When CoZnSb [F-43m] is calculated with DFT-LDA, the electronic DOS in a window of about ±0.2 eV centered on the Fermi energy is 0.678 states/eV per atom and the Fermi velocity averaged over the Fermi surface is 5.780 10⁵ m/s.
We ran r2SCAN meta-GGA on Al₅Ni₄Ti [P4/mmm, No. 123] (on the lattice of CoNi4Al5) and found that its electronic DOS in a window of about ±0.2 eV centered on the Fermi energy is 0.421 states/eV per atom.
When AlRhRuNb [P4mm, No. 99] is calculated with WC, the electronic DOS in a window of about ±0.2 eV centered on the Fermi energy is 0.652 states/eV per atom and the Fermi velocity averaged over the Fermi surface is 4.059 10⁵ m/s.
We ran BEEF-vdW on La2AlTe [Cmcm] and found that its electronic DOS in a window of about ±0.2 eV centered on the Fermi energy is 0.888 states/eV per atom.
We ran optB88-vdW on BaAgAl3 [I4mm] (on the lattice of BaAgGa3) and found that its electronic DOS in a window of about ±0.2 eV centered on the Fermi energy is 0.480 states/eV per atom.
We ran rVV10 on Hf5C [R-3m] and found that its electronic DOS in a window of about ±0.2 eV centered on the Fermi energy is 1.022 states/eV per atom, its G_VRH is 58.28 GPa, its E_VRH is 150.4 GPa, its second-order elastic constant C11 is 234.5 GPa, its second-order elastic constant C12 is 74.15 GPa and its second-order elastic constant C13 is 58.12 GPa.
When HgPtTi [P4/nmm, No. 129] (on the lattice of TiPtAu) is calculated with HSE06 hybrid DFT, the electronic DOS in a window of about ±0.2 eV centered on the Fermi energy is 0.483 states/eV per atom.
When LuCo2Ge2 [I4/mmm] (-1.5% uniaxial strain along [001]) is calculated with SCAN, the electronic DOS in a window of about ±0.2 eV centered on the Fermi energy is 0.482 states/eV per atom.
We ran r2SCAN meta-GGA on Pt₂FeMg [P4/mmm, No. 123] (-0.5% biaxial strain in the (001) plane) and found that its electronic DOS in a window of about ±0.2 eV centered on the Fermi energy is 0.446 states/eV per atom, its Fermi velocity averaged over the Fermi surface is 5.691 10⁵ m/s, its spin polarization near EF is -51.46 %, its largest on-site spin moment is 3.384 μ_B, its E(ε) − E(0) is 0.428 meV per atom and its average in-plane normal stress (+ tensile, − compressive) is -1.132 GPa.
When AuPt [R3̄m, No. 166] is calculated with r2SCAN meta-GGA, the electronic DOS in a window of about ±0.2 eV centered on the Fermi energy is 0.529 states/eV per atom, the Fermi velocity averaged over the Fermi surface is 7.015 10⁵ m/s, the free-carrier plasma energy averaged over all directions is 6.926 eV, the intraband plasma energy for polarisation parallel to the basal plane is 7.242 eV, the free-carrier plasma energy in the c direction is 6.245 eV and the product of resistivity and electron mean free path, averaged over directions is 8.569 10⁻¹⁶ Ω m².
When Ag [R3̄m, No. 166] is calculated with r2SCAN meta-GGA, the electronic DOS in a window of about ±0.2 eV centered on the Fermi energy is 0.270 states/eV per atom, the free-carrier plasma energy averaged over all directions is 9.177 eV, the intraband plasma energy for polarisation parallel to the basal plane is 9.154 eV, the free-carrier plasma energy in the c direction is 9.223 eV, the product of resistivity and electron mean free path, averaged over directions is 8.595 10⁻¹⁶ Ω m² and the (ρλ)_ab is 8.484 10⁻¹⁶ Ω m². In experiments on Ag (Fm-3m), the plasma energy is 8.81 eV, the plasma energy is 9.02 eV (Drude fit to optical data) and the plasma energy is 9.2 eV (Drude plasma energy).
We ran r2SCAN meta-GGA on InRuZr₂ [P4/mmm, No. 123] (at 8 GPa) and found that its electronic DOS in a window of about ±0.2 eV centered on the Fermi energy is 0.724 states/eV per atom and its Fermi velocity averaged over the Fermi surface is 3.036 10⁵ m/s.